First-principles data

YMgAu4 (C2/m) by r2SCAN meta-GGA -> partial DOS of Y 4d states at E<sub>F</sub> per eV and Y atom 0.73, partial DOS of Au 5d states at E<sub>F</sub> per eV and Au atom 0.047
Y<sub>2</sub>In<sub>2</sub>Al (C2/m, no. 12) by r2SCAN meta-GGA -> partial DOS of Y 4d states at E<sub>F</sub> per eV and Y atom 1.04, partial DOS of In 5s states at E<sub>F</sub> per eV and In atom 0.026, partial DOS of In 5p states at E<sub>F</sub> per eV and In atom 0.30, partial DOS of Al 3p states at E<sub>F</sub> per eV and Al atom 0.23
BaZn2Sn2 (I4/mmm) by r2SCAN meta-GGA -> partial DOS of Ba 5d states at E<sub>F</sub> per eV and Ba atom 0.28, partial DOS of Zn 3d states at E<sub>F</sub> per eV and Zn atom 0.007, partial DOS of Sn 5s states at E<sub>F</sub> per eV and Sn atom 0.058, partial DOS of Sn 5p states at E<sub>F</sub> per eV and Sn atom 0.39
Pd3RhTe2 (Ibam) by r2SCAN meta-GGA -> partial DOS of Pd 4d states at E<sub>F</sub> per eV and Pd atom 0.49, partial DOS of Rh 4d states at E<sub>F</sub> per eV and Rh atom 1.00, partial DOS of Te 5s states at E<sub>F</sub> per eV and Te atom 0.088, partial DOS of Te 5p states at E<sub>F</sub> per eV and Te atom 0.61
Sr<sub>3</sub>FeSb<sub>2</sub>O<sub>9</sub> (C2/m, no. 12) by r²SCAN+U -> partial DOS of Sr 4d states at E<sub>F</sub> per eV and Sr atom 0.002, partial DOS of Fe 3d states at E<sub>F</sub> per eV and Fe atom 0.70, partial DOS of Sb 5s states at E<sub>F</sub> per eV and Sb atom 0.006, partial DOS of Sb 5p states at E<sub>F</sub> per eV and Sb atom 0.002, partial DOS of O 2p states at E<sub>F</sub> per eV and O atom 0.012
Zr<sub>4</sub>FeCoP<sub>2</sub> (Pm, no. 6) by r2SCAN meta-GGA -> partial DOS of Zr 4d states at E<sub>F</sub> per eV and Zr atom 0.60, partial DOS of Fe 3d states at E<sub>F</sub> per eV and Fe atom 0.60, partial DOS of Co 3d states at E<sub>F</sub> per eV and Co atom 0.63, partial DOS of P 3p states at E<sub>F</sub> per eV and P atom 0.11
Cu<sub>5</sub>AlGe (P4/mmm, no. 123) by r2SCAN meta-GGA -> partial DOS of Cu 3d states at E<sub>F</sub> per eV and Cu atom 0.11, partial DOS of Al 3p states at E<sub>F</sub> per eV and Al atom 0.48, partial DOS of Ge 4s states at E<sub>F</sub> per eV and Ge atom 0.057, partial DOS of Ge 4p states at E<sub>F</sub> per eV and Ge atom 0.48
Sc<sub>8</sub>Te<sub>4</sub>Se<sub>3</sub>S (R-3m, no. 166) by r2SCAN meta-GGA -> partial DOS of Sc 3d states at E<sub>F</sub> per eV and Sc atom 0.77, partial DOS of Te 5s states at E<sub>F</sub> per eV and Te atom 0.003, partial DOS of Te 5p states at E<sub>F</sub> per eV and Te atom 0.047, partial DOS of Se 4p states at E<sub>F</sub> per eV and Se atom 0.024, partial DOS of S 3p states at E<sub>F</sub> per eV and S atom 0.010
monoclinic calcium ytterbium antimonide Ca3YbSb3 (Cc) by r²SCAN+rVV10 -> partial DOS of Ca 3d states at E<sub>F</sub> per eV and Ca atom 0.16, partial DOS of Yb 5d states at E<sub>F</sub> per eV and Yb atom 0.16, partial DOS of Yb 4f states at E<sub>F</sub> per eV and Yb atom 2.91, partial DOS of Sb 5s states at E<sub>F</sub> per eV and Sb atom 0.006, partial DOS of Sb 5p states at E<sub>F</sub> per eV and Sb atom 0.55
NbMnPd6 (P4/mmm) by r2SCAN meta-GGA -> partial DOS of Nb 4d states at E<sub>F</sub> per eV and Nb atom 0.38, partial DOS of Mn 3d states at E<sub>F</sub> per eV and Mn atom 0.12, partial DOS of Pd 4d states at E<sub>F</sub> per eV and Pd atom 0.17
La<sub>2</sub>Zn (Pnma, no. 62) by r2SCAN meta-GGA -> partial DOS of La 5d states at E<sub>F</sub> per eV and La atom 0.74, partial DOS of La 4f states at E<sub>F</sub> per eV and La atom 0.090, partial DOS of Zn 3d states at E<sub>F</sub> per eV and Zn atom 0.013
NiIn<sub>2</sub> (Fddd, no. 70) by r2SCAN meta-GGA -> partial DOS of Ni 3d states at E<sub>F</sub> per eV and Ni atom 0.42, partial DOS of In 5s states at E<sub>F</sub> per eV and In atom 0.074, partial DOS of In 5p states at E<sub>F</sub> per eV and In atom 0.23
CePt<sub>2</sub>In (P6<sub>3</sub>/mmc, no. 194) by r2SCAN meta-GGA -> partial DOS of Ce 5d states at E<sub>F</sub> per eV and Ce atom 0.55, partial DOS of Ce 4f states at E<sub>F</sub> per eV and Ce atom 2.61, partial DOS of Pt 5d states at E<sub>F</sub> per eV and Pt atom 0.22, partial DOS of In 5s states at E<sub>F</sub> per eV and In atom 0.050, partial DOS of In 5p states at E<sub>F</sub> per eV and In atom 0.62
Pt<sub>2</sub>InGa (Pmmn, no. 59) by r2SCAN meta-GGA -> partial DOS of Pt 5d states at E<sub>F</sub> per eV and Pt atom 0.16, partial DOS of In 5s states at E<sub>F</sub> per eV and In atom 0.089, partial DOS of In 5p states at E<sub>F</sub> per eV and In atom 0.24, partial DOS of Ga 4s states at E<sub>F</sub> per eV and Ga atom 0.082, partial DOS of Ga 4p states at E<sub>F</sub> per eV and Ga atom 0.27
Y<sub>2</sub>Mg<sub>3</sub> (P4/mmm, no. 123) by r2SCAN meta-GGA -> partial DOS of Y 4d states at E<sub>F</sub> per eV and Y atom 1.00
SrCaPtAl (R3m, no. 160) by r²SCAN+rVV10 -> partial DOS of Sr 4d states at E<sub>F</sub> per eV and Sr atom 0.63, partial DOS of Ca 3d states at E<sub>F</sub> per eV and Ca atom 0.45, partial DOS of Pt 5d states at E<sub>F</sub> per eV and Pt atom 0.20, partial DOS of Al 3p states at E<sub>F</sub> per eV and Al atom 0.97
Sc<sub>3</sub>Pd<sub>5</sub> (Cmmm, no. 65) by r2SCAN meta-GGA -> partial DOS of Sc 3d states at E<sub>F</sub> per eV and Sc atom 0.63, partial DOS of Pd 4d states at E<sub>F</sub> per eV and Pd atom 0.17
ScPd<sub>4</sub>Au<sub>4</sub> (I4/mmm, no. 139) by r2SCAN meta-GGA -> partial DOS of Sc 3d states at E<sub>F</sub> per eV and Sc atom 0.34, partial DOS of Pd 4d states at E<sub>F</sub> per eV and Pd atom 0.29, partial DOS of Au 5d states at E<sub>F</sub> per eV and Au atom 0.093
Ti<sub>5</sub>NbAl<sub>6</sub> (Immm, no. 71) by r2SCAN meta-GGA -> partial DOS of Ti 3d states at E<sub>F</sub> per eV and Ti atom 0.99, partial DOS of Nb 4d states at E<sub>F</sub> per eV and Nb atom 0.50, partial DOS of Al 3p states at E<sub>F</sub> per eV and Al atom 0.14
germanium telluride (GeTe) (P3m1, no. 156) by r²SCAN+rVV10 -> partial DOS of Ge 4s states at E<sub>F</sub> per eV and Ge atom 0.021, partial DOS of Ge 4p states at E<sub>F</sub> per eV and Ge atom 0.092, partial DOS of Te 5s states at E<sub>F</sub> per eV and Te atom 0.004, partial DOS of Te 5p states at E<sub>F</sub> per eV and Te atom 0.082
ZrTeS (C2/m, no. 12) by r²SCAN+rVV10 -> partial DOS of Zr 4d states at E<sub>F</sub> per eV and Zr atom 0.093, partial DOS of Te 5s states at E<sub>F</sub> per eV and Te atom 0.001, partial DOS of Te 5p states at E<sub>F</sub> per eV and Te atom 0.015, partial DOS of S 3p states at E<sub>F</sub> per eV and S atom 0.014
Ti<sub>3</sub>TaGa<sub>2</sub>N<sub>2</sub> (P3m1, no. 156) by r2SCAN meta-GGA -> partial DOS of Ti 3d states at E<sub>F</sub> per eV and Ti atom 0.84, partial DOS of Ta 5d states at E<sub>F</sub> per eV and Ta atom 0.53, partial DOS of Ga 4s states at E<sub>F</sub> per eV and Ga atom 0.006, partial DOS of Ga 4p states at E<sub>F</sub> per eV and Ga atom 0.14, partial DOS of N 2p states at E<sub>F</sub> per eV and N atom 0.061
KTl2NiBr6 (P21/c) by r²SCAN+U+rVV10 -> partial DOS of Tl 6s states at E<sub>F</sub> per eV and Tl atom 0.82, partial DOS of Tl 6p states at E<sub>F</sub> per eV and Tl atom 0.042, partial DOS of Ni 3d states at E<sub>F</sub> per eV and Ni atom 0.073, partial DOS of Br 4p states at E<sub>F</sub> per eV and Br atom 0.56
Hf<sub>8</sub>C<sub>4</sub>N (R-3m, no. 166) by r2SCAN meta-GGA -> partial DOS of Hf 5d states at E<sub>F</sub> per eV and Hf atom 0.48, partial DOS of C 2p states at E<sub>F</sub> per eV and C atom 0.070, partial DOS of N 2p states at E<sub>F</sub> per eV and N atom 0.041